- thermal ALD of molybdenum films on Mo(110) from MoOCl₄, with O₂ as the second reactant, doses: 10 Pa for 2 s then 100 Pa for 10 s, with 5 s purges: a mean-field microkinetic model on optB88-vdW//rev-vdW-DF2 (worse than guessing on published processes) (remark: this model missed its lab check; saturation is unsure, as dense layers rebuild the surface; no growth of Mo, with solid MoO2 favoured; that may be false, as this functional puts deposition too far uphill) net number of Mo atoms deposited per unit area per cycle at 100 °C 0.00 atoms/nm², net number of Mo atoms deposited per unit area per cycle at 200 °C 0.00 atoms/nm², net number of Mo atoms deposited per unit area per cycle at 300 °C 0.00 atoms/nm², net number of Mo atoms deposited per unit area per cycle at 400 °C 0.00 atoms/nm²
- thermal ALD cycle MoF₅ → purge → Si₂H₆ → purge for MoSi₂ on Si-terminated MoSi₂(112) of the tetragonal phase, doses: 10 Pa for 2 s then 100 Pa for 10 s, with 5 s purges: a mean-field microkinetic model on RPBE//rev-vdW-DF2 (worse than guessing on published processes) (remark: this model missed its lab check; growth from the precursor alone may be false; saturation is unsure, as dense layers rebuild the surface; no growth of MoSi2; that may be false, as this functional puts deposition too far uphill; not yet steady) net number of Mo atoms deposited per unit area per cycle at 200 °C 0.00 atoms/nm², net number of Si atoms deposited per unit area per cycle at 200 °C -0.026 atoms/nm²